First-principles data

crystal, symmetry, system, functional, remark, result
AlHf2NbO8, I-4m2, -1.6% biaxial strain in the (001) plane, HSE06, -, calculated band gap 4.07 eV
NaBiTi2O6, R3, -1.2% biaxial strain in the (0001) plane, PBEsol, -, volume 11.4 Å³/atom
Hf2TiSiO8, Cmm2, -2% biaxial strain in the (001) plane, GLLB-SC, -, hole mass (harmonic mean over directions) 2.445 m_e
lanthanum carbide, Fm-3m, -, PBEsol, -, density of states within about 0.2 eV of the Fermi level 0.889 states/eV per atom; mean Fermi velocity 5.105 10⁵ m/s
VRh, Pmma, -, optB88-vdW, -, density of states within about 0.4 eV of the Fermi level 1.155 states/eV per atom
Ba2Mg4Cu2ZnCd, P4mm, -, r2SCAN, -, formation energy -0.09 eV/atom
Ga7AlP2Sb6, R3m, -, PET-MAD-S 1.6 (machine-learned potential), -, volume 26.7 Å³/atom
CdGeBr4, C2/m, -, rev-vdW-DF2, -, lattice constant a 14.37 Å; lattice constant b 4.015 Å; lattice constant c 6.969 Å; density 4.761 g/cm³; mean distance to the nearest neighbour 2.812 Å; β of the conventional cell 118.9 °
Ba2Ag2ZnO2Te2, I4/mmm, -, r²SCAN+D3(BJ), -, volume 21.8 Å³/atom
PuAl3, Pm-3m, -, PBEsol, -, volume 18.6 Å³/atom
Ba2SrCu3As3, R32, R32 order with 58% unlike pairs, PET-OMat-S (machine-learned potential), -, volume 24.8 Å³/atom
SnZrS2Se2, C2/m, -, optB88-vdW, without LO-TO splitting, highest zone-center phonon 297 cm-1